formula, symmetry, system, functional, remark, ionization energy [eV]
CsRbBi₂S₄, "C2, no. 5", "(100) face, d_slab = 11.8 Å", hybrid DFT (HSE06), -, 5.42
HfSn₃S₅Se₃, "Pm, no. 6", "atomically thin sheet, 1L", HISS, -, 6.93
CsCuAs, "C2/m, no. 12", "(010) face, d_slab = 4.1 Å", DFT (PBEsol), -, 2.99
In₃Ga₂P₄Sb, "R3m, no. 160", "(11-20) face, d_slab = 6.2 Å", vdW-DF3-opt2, -, 5.33
YHBrI, "P6₃mc, no. 186", "atomically thin sheet, N = 2 layers", HSE06+D3, doubtful, 6.50
In2Al2PSb3, Cm, "(010) surface, 10.9 Å film", DFT (r2SCAN), -, 5.12
NaAuSe2, P21/c, "(100) surface, 13.6 Å film", rMS-RPBEl, -, 5.22
Rb₂PdH₂, "I4/mmm, no. 139", "(001) face, d_slab = 12.7 Å", DFT (r2SCAN), -, 1.86